First-principles data

Zr₂Al₂Se₃S₃ in Pm by MACE-MPA-0 (machine-learned potential) -> formation energy -1.07 eV atom⁻¹
Pb2SnS3 in Immm, started as Imm2 by r2SCAN -> θD from the mean sound velocity 246.0 K
TiZrHf₄N₄O₆ in Cm, under an applied pressure of 6 GPa by LDA -> theoretical electronic band gap 2.18 eV
TiSn2PtS8 in Cm, at 4 GPa by rev-vdW-DF2 -> mean atomic volume 19.1 Å³ per atom